Simulation summary

Ba2FeTaO6 [Fm-3m] / MACE-MPA-0 (machine-learned potential) (remark: not the ground state; without LO-TO splitting) / top zone-centre optical mode 737 cm⁻¹
NbP₂ (niobium diphosphide) [C2/m, no. 12] / HISS (remark: without LO-TO splitting) / top zone-centre optical mode 481 cm⁻¹
AuMn₃N [Pm-3m, no. 221] / HSE06 hybrid DFT (remark: not the ground state; without LO-TO splitting) / top zone-centre optical mode 581 cm⁻¹
BiNbHf₂ [P4/mmm, no. 123] / r2SCAN meta-GGA (remark: without LO-TO splitting) / top zone-centre optical mode 199 cm⁻¹